Calculated properties

| Crystal | Symmetry | Functional | Mean electronic relative permittivity | Long-wavelength refractive index (mean over directions) |
|---|---|---|---|---|
| Ca3PI3 | Pmm2 | r²SCAN | 3.908 | 1.977 |
| ordered Sr3Al2As2.5P1.5 | P1 | r²SCAN | 7.706 | 2.776 |